PBEsol ΔSCF on r2SCAN+rVV10 geometries gives a surface Co atom (bonded to 9 Co, and to Si of the adsorbate; level with the adsorbate-free surface's top heavy atom) beside reacted SiMe3(NHSiMe3) (split into C5H16NSi2 (on Co) and CH3 (on Co)) on adsorbate-free Co(0001) (0.68 nm⁻² coverage) (remark: its lab check passed, but had no case like this; its calibration, in a metal, may not carry over; other products may be lower; about the mean of a spin-split line) a Co 2p3/2 core-level binding energy (CLBE, Fermi-level reference, aligned to one measured peak) of 778.28 eV.